CoAgSn4 in C2/c was studied in r²SCAN, where its Fermi-level density of states g(E_F) in the presence of SOC equals 0.46 per eV per atom. Within r²SCAN, W2Mo8Cr in C2/m is found to have a d ln μ/d ln V of the magnetic moment μ of 15.0 and a B of 257 GPa. Ba3Sr2Au4Zn2 in P-3m1 was studied in r²SCAN+rVV10, where its visible light transmittance of a 10 nm film equals 49 %, its energy width ΔE of the hyperbolic window equals 0.00 eV and its mean imaginary part of the interband dielectric function from 800 to 2500 nm equals 33. Within r²SCAN+U, CeMoO4Cl in Pc is found to have a saturation magnetization of 0.11 T.